Crystal & Case & Theory & min. d(Ti–Pd), adsorbate Ti to surface Pd [angstrom] & min. d(N–Pd), adsorbate N to surface Pd [angstrom] & Largest Δd(Ti-N) on adsorption [angstrom] & Largest Δd(C-N) on adsorption [angstrom] & Largest Δd(C-H) on adsorption [angstrom] \\
\hline
tetrakis(dimethylamido)titanium on clean Pd(111) & molecularly adsorbed at 0.95 per nm² & r2SCAN+rVV10 & 2.76 & 2.13 & 0.126 & 0.025 & -0.012 \\